DFT results

[Y(C₂HO₄)(H₂O)₆]²⁺ in aqueous solution, square antiprismatic, singlet, ligand bound by 2 carboxyl O, protonated at carboxyl O; ligand, in any protonation state: oxalate by ωB97M-V/SMD//B3LYP-D4 with no outer waters => lowest Y–O(carboxyl) Wiberg bond index 0.27, maximum bond order (Wiberg) between Y and a coordinated carboxyl O 0.37, min. Y–O(aqua) Wiberg bond order (WBO) 0.31, max Wiberg BO for Y–aqua bonds 0.33